Computed values

platinum adatom on gold (111) | RPBE (remark: the same calculation in r2SCAN+rVV10 missed its lab check on metal adatoms) | ΔE_ads from the free atom (negative = exothermic): -3.318 eV